Simulation summary

r2SCAN+rVV10 with HSE06 band edges predicts that an orthorhombic Ba3P4(110)/rock-salt KF(100) heterostructure has a valence-band offset (Ba3P4 minus KF) of 5.46 eV and a conduction-band offset (Ba3P4 minus KF) of -1.87 eV.
r2SCAN+rVV10 gives Pm-3m RbHgF3(100) on R-3c GaBO3(10-14) an ideal work of separation of 1.29 J m-2, a minimum atom–atom distance between film and substrate of 1.88 Å and an interfacial dipole energy of -2.48 eV.